Compound & Theory & Remark & Result \\
\hline
cubic AgSbF$_{6}$(100) on top of rhombohedral AgInO$_{2}$(01$\bar{1}$2) & r²SCAN+rVV10 with HSE06 band edges & - & barrier height for holes going from AgSbF$_{6}$ to AgInO$_{2}$ -1.57 eV; barrier height for electrons going from AgInO$_{2}$ to AgSbF$_{6}$ 0.15 eV \\
a-Sc$_{0.8}$Nb$_{0.2}$O$_{1.24}$N$_{0.31}$/4H-SiC interface & dielectric-dependent PBE0 & a learned potential made the glass & calculated dielectric film band gap (E$_{g}$) 4.535 eV \\
Mg(10$\bar{1}$0) contact to 1L InSe & r²SCAN+rVV10 with HSE06 band edges & this method failed a lab check: a barrier's change between two contacts, against spectra & n-type Schottky barrier height 0.039 eV; p-type Schottky barrier height 2.373 eV \\
InAs$_{0.5}$P$_{0.25}$Sb$_{0.25}$/Al$_{0.6875}$Ga$_{0.3125}$As$_{0.1875}$Sb$_{0.8125}$ heterostructure on a (001) InAs substrate & HSE06 + spin-orbit coupling & - & barrier height for electrons going from InAs$_{0.5}$P$_{0.25}$Sb$_{0.25}$ to Al$_{0.6875}$Ga$_{0.3125}$As$_{0.1875}$Sb$_{0.8125}$ 1.180 eV; barrier height for holes going from InAs$_{0.5}$P$_{0.25}$Sb$_{0.25}$ to Al$_{0.6875}$Ga$_{0.3125}$As$_{0.1875}$Sb$_{0.8125}$ -0.023 eV; calculated band gap of InAs$_{0.5}$P$_{0.25}$Sb$_{0.25}$ 0.223 eV; calculated band gap of Al$_{0.6875}$Ga$_{0.3125}$As$_{0.1875}$Sb$_{0.8125}$ 1.379 eV \\